DFT results

r2SCAN+rVV10 predicts that the reaction HfCl4 → HfCl3* + Cl* at a full inhibitor layer of diethyl sulfide (bound by Et2S → C2H5S* + C2H5*; 2.7 per nm²) on pristine W(110) (simulation cell cross-section 1.48 nm²) has a Bader charge of the reacting W atom at the transition state of 0.38 e, a Bader charge of the reacting Hf atom at the transition state of 2.10 e and a Bader charge of the reacting Cl atom at the transition state of -0.65 e.